| Crystal | Symmetry | Case | Theory | Remark | Net p spin on the atom (in its PAW sphere) [electrons] |
|---|---|---|---|---|---|
| β-Si3N4 | - | Hg substituting for Si (Hg_Si), charge 0, spin 1, about Cs symmetry, nucleus: N with 3 Si at 1.72 to 1.73 Å, 4.79 Å from the atom with the most spin, mean of 2 alike | HSE | - | 0.043 |
| wurtzite GaN | - | Rh substituting for Ga (Rh_Ga), charge 0, spin 1, about C3v symmetry, nucleus: N with 3 Ga at 1.92 to 1.95 Å and 1 Rh at 2.07 Å, 2.07 Å from the atom with the most spin, mean of 3 alike | HSE | - | 0.111 |
| ferroelectric orthorhombic HfO2 | - | Y–Ti complex (Y_Hf–Ti_Hf), charge 0, spin 1/2, about C1 symmetry, nucleus: O with 3 Hf at 2.05 to 2.15 Å, 2.71 Å from the atom with the most spin | HSE | a lower, rearranged state exists; the electron may be partly the host's own | 0.029 |
| alpha-Al2O3 | R-3c | Cl on O's site next to Zn on Al's site, charge +1, spin 1/2, about C1 symmetry, nucleus: O with 3 Al at 1.82 to 1.92 Å, 2.68 Å from the atom with the most spin | HSE | - | 0.022 |
| β-Ga2O3 | - | Ge–Fe complex (Ge_Ga–Fe_Ga), charge +1, spin 5/2, on the Ga site with 4 O at a mean 1.84 Å and the Ga site with 6 O at a mean 2.00 Å, about C1 symmetry, nucleus: O with 3 Ga at 1.85 to 2.09 Å and 1 Fe at 2.10 Å, 2.1 Å from the atom with the most spin | HSE | - | 0.058 |
| α-quartz SiO2 | - | S–B complex (S_O–B_Si), charge 0, spin 1/2, about C1 symmetry, nucleus: O with 1 B at 1.37 Å and 1 Si at 1.60 Å, 2.96 Å from the atom with the most spin | HSE | - | 0.017 |
| wurtzite AlN | P6_3mc | Ge–Ga complex (Ge_Al–Ga_Al), charge 0, spin 1/2, about Cs symmetry, nucleus: N with 3 Al at 1.86 to 1.89 Å and 1 Ge at 1.99 Å, 1.99 Å from the atom with the most spin | HSE | this charge is never the stable one | 0.073 |
| rutile (TiO2) | - | Cr substituting for Ti (Cr_Ti), charge 0, spin 1, about C2 symmetry, nucleus: O with 2 Ti at 1.93 to 1.96 Å and 1 Cr at 1.94 Å, 1.94 Å from the atom with the most spin, mean of 2 alike | HSE | - | -0.004 |
| monoclinic ZrO2 | P21/c | N on O's site next to Sc on Zr's site, charge -1, spin 1/2, on the O site with 4 Zr at a mean 2.21 Å, about C1 symmetry, nucleus: O with 2 Zr at 2.05 to 2.13 Å and 1 Sc at 2.07 Å, 2.64 Å from the atom with the most spin | HSE | this charge is never the stable one | 0.035 |
| bixbyite In2O3 | Ia-3 | N substituting for O (N_O), charge +2, spin 1/2, about C1 symmetry, nucleus: O with 4 In at 2.09 to 2.29 Å, 3.23 Å from the atom with the most spin | HSE | - | 0.023 |
| cubic Y2O3 | - | N–N complex (N_O–N_O), charge -1, spin 1/2, about C2 symmetry, nucleus: O with 4 Y at 2.28 to 2.32 Å, 4.59 Å from the atom with the most spin, mean of 2 alike | HSE | this charge is never the stable one | 0.007 |